Simulation summary

Within r²SCAN+rVV10, Mg at the Rh(111)/bilayer graphene coincidence interface (lowest-energy site, 0.81 nm² per solute atom, 13:16 surface-cell supercell match, 13.9° in-plane twist, strain of -1.6% and -1.6% applied to graphene) (remark: an idealized interface, with no sites tried inside the graphene) is found to have a solute-to-nearest-Rh distance for the Mg solute of 2.73 Å, a solute-to-nearest-C distance for the Mg solute of 3.14 Å, an atoms-in-molecules (AIM) charge of the Mg solute atom of 1.58 e and a Mg solute Voronoi volume of 17.3 Å^3.